DFT results

We ran PBEsol at r2SCAN's lattice on Al on Si's site next to Hf on Si's site in α-quartz SiO2 (P3221) (charge 0, C1 symmetry, local vibrational mode: the only one, mostly of atoms other than the defect's Al, in a phonon gap) (remark: its lab check passed, but had no case like this) and found that its mode frequency (harmonic) is 985 cm-1.